Simulation summary

DFT-PBEsol predicts that LaRh2PtB (P4/mmm) (on the lattice of YRh2PtB) (remark: without LO-TO splitting) has a highest optical phonon frequency at Γ of 603 1/cm.

DFT-r2SCAN predicts that monoclinic Ca<sub>2</sub>Os<sub>2</sub>Ge<sub>2</sub>C (C2/m, monoclinic) has a DOS within ~0.4 eV of E<sub>F</sub> of 0.332 states/eV per atom.

WC predicts that rhombohedral Sn<sub>5</sub>S<sub>3</sub>Se<sub>2</sub> (R-3m, rhombohedral) has an enthalpy of formation of -0.57 eV/atom.

PBEsol+D3(BJ) gives monoclinic BaSrTeBr<sub>2</sub> (P2/m, monoclinic) an electron effective mass of 0.52 m0.